{"formula": "Ag3Cu3Sn2", "sg": "Pmm2, no. 25", "case": "ε_biax = +2% in the (001) plane", "xc": "PBEsol", "remark": "doubtful", "E_strain [meV per atom]": 3.895}
{"formula": "Fe2PtNi", "sg": "Pmm2, no. 25", "xc": "CHGNet 0.3.0 (machine-learned potential)", "average volume per atom [Å³ per atom]": 12.5}